First-principles data

optB88-vdW//rev-vdW-DF2 gives HCHO(ads) on Ru(0001) at a preadsorbed 1,5-COD coverage of 1.3 nm⁻² (1.59 nm² cell, cod: 1,5-cyclooctadiene) (remark: the same calculation in rev-vdW-DF2 missed its lab check on clean surfaces; the clean surface's cell may differ in width) a change in E_ads with respect to the pristine surface (positive = less strongly bound) of -0.07 eV.
r2SCAN+rVV10//rev-vdW-DF2 predicts that (CH3)2NNH2* on Ir(111) at an acac precoverage of 3.1 nm⁻² (1.61 nm² cell, acac: acetylacetonate) (remark: the same calculation in rev-vdW-DF2 missed its lab check on clean surfaces; the layer has a lower arrangement that the search missed; the search may have missed a lower arrangement of the layer; the clean surface's cell may differ in width; it binds differently on the clean surface) has a change in E_ads with respect to the pristine surface (positive = less strongly bound) of 1.67 eV.